## L21 GaMnCo₂, neutral Ga-on-Co antisite (Ga_{Co}), 32-atom supercell, elemental reference states
DFT-PBEsol results
remark: doubtful: it includes the strain energy of another functional's geometry
formation energy: 0.49 eV

## Ta5Si3 (Fmmm), neutral Ta-on-Si antisite (10-fold site), 32-atom cell, Si-rich
MACE-MPA-0 (machine-learned potential) results
formation energy: 3.93 eV

## orthorhombic ordered PbZr₀.₅Ti₀.₅O₃ (Amm2), neutral O vacancy (V_{O}) (next to 2 Ti), 30-atom supercell, elemental reference states
DFT-r2SCAN results
remark: doubtful: it includes the strain energy of another functional's geometry
formation energy: 5.11 eV

## rhombohedral ordered MgSn₀.₅Ge₀.₅O₃ (R3), neutral Sn vacancy (V_{Sn}), 40-atom supercell, elemental reference states
revPBE+D3 results
remark: doubtful: it includes the strain energy of another functional's geometry
formation energy: 10.86 eV

## hexagonal ordered W₀.₅Mo₀.₅Se₂ (P-6m2), neutral Se vacancy (V_{Se}) (next to 3 Mo), 24-atom supercell, elemental reference states
DFT-PBEsol results
remark: doubtful: it includes the strain energy of another functional's geometry
formation energy: 3.04 eV

## MgCdZn2Te4 (P-4m2), neutral Te vacancy (next to 2 Mg and 2 Zn), 32-atom cell, from the pure elements
PET-OMat-S (machine-learned potential) results
formation energy: 3.06 eV

## monoclinic BaB₂S₄ (Cc), neutral B vacancy (V_{B}) (3-fold site), 28-atom supercell, elemental reference states
MACE-MPA-0 (machine-learned potential) results
formation energy: 2.36 eV

## Bi2Sb2STe5 (P1), neutral Te vacancy (site 1 of 5), 30-atom cell, from the pure elements
PET-OMAD-S (machine-learned potential) results
formation energy: 1.17 eV

## rhombohedral InCdScO₄ (R3m), neutral Sc-on-Cd antisite (Sc_{Cd}), 49-atom supercell, elemental reference states
DFT-PBEsol results
formation energy: -5.46 eV

## trigonal Cd₂PI (P3m1), neutral Cd vacancy (V_{Cd}) (4-fold site), 36-atom supercell, elemental reference states
DFT-PBE results
remark: doubtful
formation energy: 0.94 eV

## SnGe (F-43m), neutral Sn vacancy, 32-atom cell, Sn-rich
DFT-PBE results
formation energy: 2.51 eV

## hexagonal tungsten mononitride (P6₃/mmc), neutral W vacancy (V_{W}) (site 2 of 2), 32-atom host supercell, W-rich regime
DFT-PBE results
remark: doubtful: it includes the strain energy of another functional's geometry
formation energy: -1.86 eV

## tetragonal AlCuGe₂P₄ (I-4), neutral Cu-on-Ge antisite (Cu_{Ge}) (site 1 of 2), 32-atom supercell, elemental reference states
WC results
remark: doubtful: it includes the strain energy of another functional's geometry
formation energy: 1.35 eV

## InTe, neutral Te vacancy in a sheet, 36-atom cell, Te-rich
MACE-MPA-0 (machine-learned potential) results
formation energy: 2.01 eV

## LiInO2 (P4/nmm), neutral Li-on-In antisite, under +1.5% of biaxial strain in the (001) plane (on the ordered crystal's own axes), 32-atom cell, from the pure elements
PBEsol+D3 results
remark: doubtful: it includes the strain energy of another functional's geometry
formation energy: 2.57 eV

## TiWAl6 (P4/mmm), neutral C interstitial, 32-atom cell, from the pure elements
DFT (LDA) results
remark: doubtful: it includes the strain energy of another functional's geometry
formation energy: 0.84 eV